Simulation summary

Q: What does r2SCAN give for Ca2Mn2CuAs3 [P63/mmc]?
A: The largest atom-resolved magnetic moment is 4.03 Bohr magnetons, the saturation magnetic polarisation Js is 0.00 T and the energy of the lowest non-ferromagnetic order relative to the ferromagnetic state is -321 meV per magnetic atom.

Q: What does r2SCAN+U give for NaFeRh2O8 [P2/c]?
A: The calculated bandgap energy is 0.00 eV.

Q: What does r2SCAN give for InUNS2 [P4/nmm]?
A: The ρ_calc is 7.40 g/cc, the ΔE vs. competing phases is 18 meV atom⁻¹, the crystal binding energy relative to isolated atoms is 5.02 eV/atom and the DOS at EF is 0.73 per eV per atom.

Q: What does r2SCAN give for NaGdSe₂ [No. 166]?
A: The net magnetic moment μ is 0.00 μ_B/atom.